Computed values

* Eu6PoO12 (R-3): r²SCAN shifted to the HSE06 gap calculated absorption threshold measured from the band-gap energy 0.15 eV, direct optical absorption onset E_onset at 10 μm⁻¹ 2.47 eV, α_dir(589 nm) 0.00 per μm, ideal solar cell efficiency for a 0.5 μm thick absorber with direct absorption only 14.5 %
* Tb3NS3 (Pnma): r²SCAN shifted to the HSE06 gap (remark: 4f levels left out) calculated absorption threshold measured from the band-gap energy 0.53 eV, direct optical absorption onset E_onset at 10 μm⁻¹ 3.45 eV, α_dir(589 nm) 0.00 per μm, ideal solar cell efficiency for a 0.5 μm thick absorber with direct absorption only 7.3 %
* orthorhombic Ba5Sn2P6 (Pbam): r²SCAN+rVV10 shifted to the HSE06 gap calculated absorption threshold measured from the band-gap energy 0.31 eV, direct optical absorption onset E_onset at 10 μm⁻¹ 2.09 eV, α_dir(589 nm) 10 per μm, ideal solar cell efficiency for a 0.5 μm thick absorber with direct absorption only 20.2 %
* rhombohedral NaBiSe2 (R-3m): r²SCAN+rVV10 shifted to the HSE06 gap calculated absorption threshold measured from the band-gap energy 0.45 eV, direct optical absorption onset E_onset at 10 μm⁻¹ 2.42 eV, α_dir(589 nm) 0.87 per μm, ideal solar cell efficiency for a 0.5 μm thick absorber with direct absorption only 17.5 %
* monoclinic Cs2CdFe3F12 (C2/m): r²SCAN+U shifted to the HSE06 gap calculated absorption threshold measured from the band-gap energy 0.00 eV, direct optical absorption onset E_onset at 10 μm⁻¹ 5.75 eV, α_dir(589 nm) 0.00 per μm, ideal solar cell efficiency for a 0.5 μm thick absorber with direct absorption only 5.3 %
* tetragonal Ag2CdSnTe4 (I-42m): r²SCAN+rVV10 shifted to the HSE06 gap calculated absorption threshold measured from the band-gap energy 0.04 eV, direct optical absorption onset E_onset at 10 μm⁻¹ 1.53 eV, α_dir(589 nm) 22 per μm, ideal solar cell efficiency for a 0.5 μm thick absorber with direct absorption only 18.0 %
* monoclinic Li4CuCo5O12 (C2/m): r²SCAN+U shifted to the HSE06 gap calculated absorption threshold measured from the band-gap energy 0.05 eV, direct optical absorption onset E_onset at 10 μm⁻¹ 1.30 eV, α_dir(589 nm) 21 per μm, ideal solar cell efficiency for a 0.5 μm thick absorber with direct absorption only 30.4 %
* rhombohedral Sr2TeSe (R-3m): r²SCAN+rVV10 shifted to the HSE06 gap calculated absorption threshold measured from the band-gap energy 0.70 eV, direct optical absorption onset E_onset at 10 μm⁻¹ 3.48 eV, α_dir(589 nm) 0.00 per μm, ideal solar cell efficiency for a 0.5 μm thick absorber with direct absorption only 2.0 %
* monoclinic KTlSiSe3 (C2/m): r²SCAN+rVV10 shifted to the HSE06 gap calculated absorption threshold measured from the band-gap energy 0.50 eV, direct optical absorption onset E_onset at 10 μm⁻¹ 3.15 eV, α_dir(589 nm) 0.00 per μm, ideal solar cell efficiency for a 0.5 μm thick absorber with direct absorption only 4.9 %
* monoclinic Sn5O6 (P2_1/c): r²SCAN+rVV10 shifted to the HSE06 gap calculated absorption threshold measured from the band-gap energy 0.25 eV, direct optical absorption onset E_onset at 10 μm⁻¹ 3.07 eV, α_dir(589 nm) 0.00 per μm, ideal solar cell efficiency for a 0.5 μm thick absorber with direct absorption only 13.0 %
* monoclinic SrV6O11 (P2_1/m): r²SCAN+U shifted to the HSE06 gap calculated absorption threshold measured from the band-gap energy 0.00 eV, direct optical absorption onset E_onset at 10 μm⁻¹ 1.67 eV, α_dir(589 nm) 15 per μm, ideal solar cell efficiency for a 0.5 μm thick absorber with direct absorption only 32.7 %
* trigonal BaTiP2S8 (P-3): r²SCAN shifted to the HSE06 gap calculated absorption threshold measured from the band-gap energy 0.13 eV, direct optical absorption onset E_onset at 10 μm⁻¹ 1.82 eV, α_dir(589 nm) 19 per μm, ideal solar cell efficiency for a 0.5 μm thick absorber with direct absorption only 26.2 %
* triclinic Rb2NaNpF6 (P-1): r²SCAN shifted to the HSE06 gap calculated absorption threshold measured from the band-gap energy 1.73 eV, direct optical absorption onset E_onset at 10 μm⁻¹ 4.77 eV, α_dir(589 nm) 0.00 per μm, ideal solar cell efficiency for a 0.5 μm thick absorber with direct absorption only 0.9 %
* monoclinic Sr2ZnBiP (P2_1/m): r²SCAN shifted to the HSE06 gap with spin–orbit coupling calculated absorption threshold measured from the band-gap energy 0.26 eV, direct optical absorption onset E_onset at 10 μm⁻¹ 1.61 eV, α_dir(589 nm) 31 per μm, ideal solar cell efficiency for a 0.5 μm thick absorber with direct absorption only 20.2 %
* monoclinic RbTlTeSe4 (Cm): r²SCAN+rVV10 shifted to the HSE06 gap calculated absorption threshold measured from the band-gap energy 0.22 eV, direct optical absorption onset E_onset at 10 μm⁻¹ 1.74 eV, α_dir(589 nm) 15 per μm, ideal solar cell efficiency for a 0.5 μm thick absorber with direct absorption only 25.8 %
* rhombohedral Y7CoI12 (R-3): r²SCAN+rVV10 shifted to the HSE06 gap calculated absorption threshold measured from the band-gap energy 0.08 eV, direct optical absorption onset E_onset at 10 μm⁻¹ 1.14 eV, α_dir(589 nm) 7.2 per μm, ideal solar cell efficiency for a 0.5 μm thick absorber with direct absorption only 19.3 %
* rhombohedral Tl4Y3BiS8 (R-3m): r²SCAN shifted to the HSE06 gap with spin–orbit coupling calculated absorption threshold measured from the band-gap energy 0.78 eV, direct optical absorption onset E_onset at 10 μm⁻¹ 2.35 eV, α_dir(589 nm) 4.3 per μm, ideal solar cell efficiency for a 0.5 μm thick absorber with direct absorption only 12.5 %
* CaMn2O6 (C2/m): r²SCAN+U shifted to the HSE06 gap calculated absorption threshold measured from the band-gap energy 0.11 eV, direct optical absorption onset E_onset at 10 μm⁻¹ 2.02 eV, ideal solar cell efficiency for a 0.5 μm thick absorber with direct absorption only 23.6 %
* trigonal SnTaNbO6 (P-31c): r²SCAN shifted to the HSE06 gap calculated absorption threshold measured from the band-gap energy 0.53 eV, direct optical absorption onset E_onset at 10 μm⁻¹ 3.50 eV, α_dir(589 nm) 0.00 per μm, ideal solar cell efficiency for a 0.5 μm thick absorber with direct absorption only 4.3 %
* monoclinic Tl2ErYSe4 (P2/m): r²SCAN+rVV10 shifted to the HSE06 gap (remark: 4f levels left out) calculated absorption threshold measured from the band-gap energy 1.32 eV, direct optical absorption onset E_onset at 10 μm⁻¹ 3.46 eV, α_dir(589 nm) 0.00 per μm, ideal solar cell efficiency for a 0.5 μm thick absorber with direct absorption only 2.9 %
* Sr5Si2As6 (Pbam): r²SCAN+rVV10 shifted to the HSE06 gap calculated absorption threshold measured from the band-gap energy 0.44 eV, direct optical absorption onset E_onset at 10 μm⁻¹ 2.40 eV, α_dir(589 nm) 7.1 per μm, ideal solar cell efficiency for a 0.5 μm thick absorber with direct absorption only 14.0 %
* monoclinic Na2HgThS4 (P2/m): r²SCAN shifted to the HSE06 gap calculated absorption threshold measured from the band-gap energy 0.75 eV, direct optical absorption onset E_onset at 10 μm⁻¹ 3.22 eV, α_dir(589 nm) 0.00 per μm, ideal solar cell efficiency for a 0.5 μm thick absorber with direct absorption only 7.8 %
* monoclinic CrNbI6 (Cm): r²SCAN+U+rVV10 shifted to the HSE06 gap calculated absorption threshold measured from the band-gap energy 0.06 eV, direct optical absorption onset E_onset at 10 μm⁻¹ 0.94 eV, α_dir(589 nm) 9.0 per μm, ideal solar cell efficiency for a 0.5 μm thick absorber with direct absorption only 21.1 %
* monoclinic CuScS2 (C2/m): r²SCAN shifted to the HSE06 gap calculated absorption threshold measured from the band-gap energy 0.53 eV, direct optical absorption onset E_onset at 10 μm⁻¹ 2.66 eV, α_dir(589 nm) 0.15 per μm, ideal solar cell efficiency for a 0.5 μm thick absorber with direct absorption only 12.8 %